At the PBEsol level, S at the coincidence boundary between Cu (111) and 3C-SiC (-1-1-1) terminated by C (interfacial solute density of one atom per 0.72 nm², 13:9 surface cells in coincidence at 13.9°, SiC side strained by -1.4% and -1.4%) (remark: not checked against measurements; an idealized interface, with no sites tried inside the SiC) shows an energy change on moving the solute from a substitutional site in bulk Cu to the most stable segregation site of -0.97 eV.

At the HISS level, a Ga dangling bond (backed by three N) with Si in place of the Ga near the interface of SiO2 on the polar faces of GaN (depth 0.7 Å in the GaN, Ga-polar (0001) face against SiO<sub>2</sub>, interface 1) (remark: one site in one model; shallow levels aren't counted) shows a lowest-energy charge state with the Fermi level at the GaN valence band edge of 2 e and a lowest-energy charge state with the Fermi level at the GaN CBM of 0.00 e.

At the r²SCAN+rVV10 level, Hf<sub>0.5</sub>Zr<sub>0.5</sub>O<sub>2</sub> in the polar orthorhombic phase (space group Pca2_1, No. 29) with uncompensated V_O on 1.56% of O sites ((111) film, in-plane biaxial strain 0%, a single quasi-random Hf<sub>16</sub>Zr<sub>16</sub>O<sub>63</sub> configuration) shows a volume per cation of 33.45 Å3, a ⟨δ<sub>polar</sub>⟩ of the anions from fluorite sites of 0.295 Å and a half the trace of the in-plane stress tensor (tensile positive) of 0.2 GPa.

At the RPBE//rev-vdW-DF2 level, CCH<sub>2</sub>CH<sub>2</sub>CCCH<sub>2</sub>CHC(ads) on Ir(111) (remark: the same calculation in rev-vdW-DF2 missed its lab check) shows a ΔE<sub>form</sub> (ref. CH<sub>4</sub>(g) and H<sub>2</sub>(g)) of 9.05 eV.

At the RPBE//rev-vdW-DF2 level, splitting of Al(CH<sub>2</sub>CHCH<sub>2</sub>)(CH<sub>3</sub>)* into Al(CH<sub>2</sub>CHCH<sub>2</sub>)* + CH<sub>3</sub>* on the mixed aluminum/nickel-terminated NiAl(110) surface shows an activation barrier relative to the adsorbed reactant of 0.68 eV.

According to ωB97X-D3(BJ), gaseous GeMe(OH)⁺ (doublet, cation of: hydroxo(methyl)germanium) has a Hirshfeld charge q(Ge) of 0.79 e, a net Hirshfeld charge on the Me ligand of 0.21 e, a hydroxo ligand Hirshfeld charge q(OH) of 0.00 e, a Hirshfeld spin population on the Ge atom of 0.59, a Hirshfeld spin population ρ<sub>s</sub>(CH₃) of 0.29 and a sum of Hirshfeld spin populations on O and H of the hydroxo ligand of 0.12.

At the optB88-vdW//PBE0-D3(BJ) level, the gas-phase reaction HCOOH → H2O + CO (remark: not checked against measurements) shows a reaction enthalpy at 298 K of 58.0 kJ/mol.

At the scalar-relativistic CCSD(T) level, the oxygen–thallium neutral-atom pair in isolation (lowest state found, E(AB) − E(A) − E(B)) (remark: not checked against measurements) shows an interaction energy ΔE<sub>int</sub> at 0.2 Å of 10152.1 eV, an interaction energy ΔE<sub>int</sub> at 0.25 Å of 6310.7 eV, an interaction energy ΔE<sub>int</sub> at 0.3 Å of 4080.7 eV, an interaction energy ΔE<sub>int</sub> at 0.35 Å of 2746.8 eV, an interaction energy ΔE<sub>int</sub> at 0.4 Å of 1923.6 eV and an interaction energy ΔE<sub>int</sub> at 0.45 Å of 1386.3 eV.

According to HSE06, Zn-vacancy-assisted migration of Zn-site In in ZnO (zinc monoxide) (path: the lowest for long-range travel within one plane, charge -1) (remark: a rival form or path lies close; not checked against measurements) has a lowest principal value of the elastic dipole difference, saddle point minus orientation-averaged ground state (positive = expansive) of -1.8 eV, a second-largest eigenvalue of the migration dipole tensor P<sub>sad</sub> − ⟨P<sub>gs</sub>⟩, ground state averaged over its orientations, positive sign for dilation of 1.3 eV and a ΔP<sub>max</sub>, largest principal elastic dipole of the transition state after subtracting the orientation-averaged ground-state dipole (positive for dilatation of the crystal) of 6.1 eV.

At the HSE06 level, H<sub>i</sub> in 4H-carborundum (P6<sub>3</sub>mc) (4H polytype, charge 0, spin 1/2, about C3v symmetry, nucleus: Si with 4 C at 1.88 to 1.90 Å, 3.65 Å from the atom with the most spin, mean of 3 alike) (remark: this charge is never the stable one; the isotropic part lacks core polarization) shows a ²⁹Si HFC A<sub>xx</sub> (principal value of smallest magnitude) of -8.01 MHz, a ²⁹Si principal hyperfine coupling constant (intermediate in magnitude) of -8.20 MHz and a largest-magnitude principal value of the ²⁹Si hyperfine tensor of -10.1 MHz.

According to PBE0-D3(BJ)//ωB97X-D3(BJ), the electron-induced dipolar dissociation of gaseous AsH(CF<sub>3</sub>) into H⁻ and rearranged As(CF<sub>3</sub>)⁺ (remark: not checked against measurements) has a thermochemical onset at 0 K of 10.92 eV.

At the PBE0-D3(BJ) level, gaseous [BMe2(OMe)]2 shows a distance from the central B to the ligand C atom of 1.591 Å, a distance from the central B to the ligand O atom of 1.563 Å, an IAO charge on the central B of 0.42 e, a q(B) of the central atom from Bader analysis of 2.12 e and a r(M···M) between the two central atoms of 2.263 Å.

According to HISS, O-vacancy defect in low-density a-InGaZnO<sub>4</sub> (5.24 g cm⁻³) (mean across sites) (remark: a learned potential made the glass; leaves out levels buried in the valence band, so may be too shallow) has an occupied Kohn-Sham defect level with respect to the conduction band edge, charge 0 of -2.25 eV.

According to binary-encounter-Bethe (BEB) theory on Hartree-Fock orbitals with an ωB97M-V threshold, gaseous Zr(CH2tBu)Cl3 (name: trichloro(neopentyl)zirconium) (remark: not checked against measurements; Hartree-Fock's electronic state may differ from DFT's) has a total electron-impact ionization cross section at 70 eV of 25.3 Å², a total electron-impact ionization cross section at 100 eV of 24.6 Å², a total electron-impact ionization cross section at 200 eV of 19.4 Å², a total electron-impact ionization cross section at 500 eV of 11.3 Å² and a total electron-impact ionization cross section at 1000 eV of 6.85 Å².

At the transition-state theory on rev-vdW-DF2//r²SCAN+rVV10 level, the reaction MoOF4 → MoOF3* + F* on a-TiO<sub>2</sub> with an OH site density of 4.1 sites/nm² (1.46 nm² surface unit cell, gas-phase pressure of 10 Pa) (remark: this method missed its lab check on sticking probabilities; a lower path may exist; one patch of a glass that a learned potential made; with estimated vibrations) shows a log10 of the rate constant from the adsorbed state in s⁻¹ at 250 °C of 7.2.

At the ωB97M-V without VV10//ωB97X-D3(BJ) level, gaseous ZnMe(CH2SiMe3) (name: methyl(trimethylsilylmethyl)zinc) (remark: not checked against measurements) shows a mean static electronic polarisability of 17.1 Å3.

At the LAK on r²SCAN geometries level, rhombohedral InGaZnO<sub>4</sub> (R3m) with Ti substituting for 11.1% of the Ga (1.4×10²¹ dopants per cm³) (crystalline, Ga and Zn in distinct layers, ordered neutral dopants, lattice constants fixed at pristine r2SCAN values, SOC neglected) (remark: not checked against measurements) shows a VBM energy of the doped crystal relative to the pristine VBM, after alignment at the host cores of -0.074 eV, a spectral weight P<sub>Km</sub>(k) of the valence band edge state of 97 %, a proportion of the VBM wavefunction residing on Ti of 0.4 %, a host-core-aligned shift of the conduction band minimum (CBM) with doping of 0.081 eV, a conduction-band-edge spectral weight after doping of 97 % and a Ti contribution to the conduction band minimum of 0.8 %.

At the LC-ωPBE-D3(BJ)/SMD//B3LYP-D4 level, the SiON wet-etch step in which OH⁻ cleaves the Si-O bond of the model cluster Si(NH<sub>2</sub>)<sub>2</sub>(OH)-OSiH<sub>3</sub> in water (3 extra explicit H2O, [etchant] = 1 M, associative pathway) (remark: this method missed its lab check; the change with temperature is unreliable) shows a log10(k<sub>Eyring</sub>/s⁻¹) per bond at 80 °C with 1 mol/L etchant of 2.8.

At the transition-state theory on r²SCAN+rVV10 level, a single Mo adatom on the W(110) surface alloy with 25 at.% Pt in the outermost layer (remark: not checked against measurements; the added element's arrangement is assumed) shows a k<sub>hop</sub> per path along the easiest direction (T = 25 °C) of 4.5e-08 s⁻¹, a k<sub>hop</sub> per path along the easiest direction (T = 100 °C) of 0.00043 s⁻¹, a k<sub>hop</sub> per path along the easiest direction (T = 250 °C) of 15 s⁻¹ and a k<sub>hop</sub> per path along the easiest direction (T = 400 °C) of 4900 s⁻¹.

According to PBEsol on r²SCAN+rVV10 geometries, an Sr_Hf–V_O pair at the 180° domain wall lying in the (100) plane of the polar o-phase (Pca2₁) of HfO<sub>2</sub> (with the tetragonal pattern reversed and the polar layers in register, charge 0, defect at (0, 0, 0) and (0.25, -0.25, 0.25) of the non-polar parent's cell, 3-fold O site, one defect per 51 Å² of wall) (remark: not checked against measurements) has an absolute domain-to-domain energy difference of the defect of 0.010 eV.

According to ωB97M-V//ωB97X-D3(BJ), the gas-phase dissociative electron attachment e⁻ + GaH2(OiPr) → GaH(OiPr) + H⁻ (remark: not checked against measurements) has a thermochemical onset at 0 K of 2.60 eV.

At the r²SCAN + Boltzmann transport with electron-phonon scattering level, θ-CuGa2 (P4/mmm) (remark: this method missed its lab check) shows an a-axis phonon-limited resistivity at 295 K of 6.41 uOhm cm, an electron-phonon resistivity at 295 K along [001] of 9.34 uOhm cm, a phonon-limited electrical resistivity at 295 K from the direction-averaged conductivity of 7.15 uOhm cm and an electron mean free path λ at 295 K, from the ρλ product and the phonon-limited resistivity of 14.0 nm.

At the r2SCAN level, Mn<sub>Si</sub> in beta-trisilicon tetranitride (net spin moment: 4 μB for charge -1, 5 μB for charge -2) (remark: such barriers missed their lab check, and real ones can be far lower) shows a classical barrier for electron capture at charge state -1 (configuration-coordinate diagram) of 0.97 eV, a nonradiative electron capture barrier in the Marcus approximation, charge state -1 before capture of 0.93 eV and a Marcus activation energy for hole capture by the defect in charge state -2 of 1.17 eV.

According to r2SCAN, Re impurity at the Σ9 (221)[1-10] symmetric tilt grain boundary in body-centered cubic Mo (energetically preferred site, 0.89 nm² of boundary area per solute atom) has a r<sub>min</sub>(Re–Mo) measured from the solute of 2.43 Å, a Re solute charge from Bader analysis of -0.89 e and a V<sub>Voronoi</sub> of the Re solute of 14.7 Å3.

According to r²SCAN+rVV10, the reaction Hacac → acac* + H* (by O-H scission; Hacac = acetylacetone (enol)) on native oxide of Co metal (wurtzite CoO(0001) model, 5.7 bridging OH groups per nm²) (1.40 nm² surface unit cell) (remark: this method missed its lab check on barriers; a higher saddle may lie on the way; the saddle may be that of another motion) has a transition-state energy relative to the separated reactants of -1.59 eV and a largest barrier from any local minimum along the path of 0.08 eV.

According to r²SCAN+rVV10//rev-vdW-DF2, the bond scission of adsorbed NHN that gives N<sub>2</sub>* and H* on nickel (111) (remark: the same calculation in rev-vdW-DF2 missed its lab check) has an activation barrier relative to the adsorbed reactant of 0.62 eV.

At the PBEsol ΔSCF on r²SCAN+rVV10 geometries level, a C atom (in C5HF6O2; bonded to 3 F and C; C-F 1.32 to 1.38 Å, C-C 1.53 Å) of reacted hexafluoroacetylacetone (enol) (split into C5HF6O2 (on Hf) and H (on O)) on clean monoclinic HfO<sub>2</sub>(-111) surface (θ = 0.76 nm⁻²) (remark: its lab check passed, but had no case like this; other products may be lower; less sure, as electrons probably drifted into a level that the hole pulls down) shows a C 1s core ionization energy (relative to the vacuum level of the surface with no adsorbate, calibrated using one experimental peak) of 297.89 eV.

According to HSE06, the V<sub>O</sub>–B<sub>Si</sub> center in α-quartz silicon(IV) oxide (net spin moment: 1 μB for charge 0, 0 μB for charge -1) (remark: the pair isn't bound at some charges; one vibration describes it poorly; such barriers missed their lab check, and real ones can be far lower) has a classical barrier for electron capture at charge state 0 (configuration-coordinate diagram) of 0.24 eV, a nonradiative electron capture barrier in the Marcus approximation, charge state 0 before capture of 0.00 eV, a ΔE<sub>b</sub> for hole capture, q = -1 (classical, from potential energy curves along the configuration coordinate) of 1.48 eV and a Marcus activation energy for hole capture by the defect in charge state -1 of 0.85 eV.

At the HSE06 level, the F<sub>N</sub>–As<sub>N</sub> center in GaN (gallium mononitride) (lowest-energy configuration for each charge state) (remark: not checked against measurements) shows a V<sub>rel</sub> (q = +2, E<sub>F</sub> = VBM) of 23.6 Å3, a relaxation volume in charge state +2 with the Fermi level at the conduction band minimum of 35.8 Å3, a biaxial strain coefficient of the formation energy ((001) plane, tensile strain positive) in charge state +2, Fermi energy at the valence-band maximum of -524 meV/%, a lowest slope of formation energy vs. tensile strain among defect orientations, uniaxial stress along [100], charge +2, Fermi level at the valence band maximum of -185 meV/% and a maximum strain derivative of the defect formation energy over orientations, uniaxial tension along [100], charge state +2, Fermi level at the VBM of -164 meV/%.

According to transition-state theory on rev-vdW-DF2//r²SCAN+rVV10, Mo(CO)6 adsorbed on bare C54-phase TiSi<sub>2</sub>(001) (1.57 nm² surface unit cell, gas-phase pressure of 10 Pa) (remark: not checked against measurements; includes a rearrangement of the surface; the adsorbed molecule has a nearly broken bond; the slab has a lower form) has a base-10 logarithm of the equilibrium fractional coverage of the intact adsorbate at 250 °C, without reactions of 0.0.

At the r²SCAN on HSE06 geometries level, La on Hf's site in HfZrO4 (Pc) (polar orthorhombic phase, Hf and Zr in alternate (001) planes, charge +1, spin 1, about C1 symmetry, nucleus: O with 1 O at 2.08 Å, 2 Hf at 2.20 to 2.26 Å and 2 Zr at 2.21 to 2.32 Å, 6.37 Å from the atom with the most spin) (remark: a lower, rearranged state exists; the defect's images may have set the spin's place; in a test radical the isotropic part was over 25% off the all-electron value) shows an isotropic ¹⁷O hyperfine constant A<sub>iso</sub> of -41.2 MHz and an A<sub>dip</sub>(¹⁷O) (A∥ = A<sub>iso</sub> + 2A_dip) of -30.6 MHz.

At the transition-state theory on r²SCAN+rVV10 (no better than guessing on published processes) level, the initial uptake of MoCl5 after the inhibitor acetic acid (100 Pa; a layer with a one-molecule gap in each cell wherever it stays) on bare Pt(111) versus amorphous SiO2 with 4.1 OH per nm² (precursor at 10 Pa) (remark: this method missed its lab check on sticking probabilities; first steps on ideal surfaces, not a film's selectivity; one patch of a glass that a learned potential made; the limits are for a further step that takes 1 s or no time; the slab has a lower form; this approach missed its lab check on selectivity) shows a lower bound on the orders of magnitude by which uptake is faster on Pt(111) than on SiO<sub>2</sub> at 250 °C of 3.8 and an upper estimate of log10 of the uptake rate on Pt(111) relative to SiO<sub>2</sub> at 250 °C of 6.4.